Simulation summary

Q: What does MACE-MPA-0 (machine-learned potential) give for the Cu-In-Sn compound CuInSn [No. 129]?
A: The volume is 22.6 Å³ per atom.